Calculated properties

At the RS-DDH level, In4 S2 Se1 Te1 (R3m, #160) shows a theoretical direct band gap of 0.978 eV.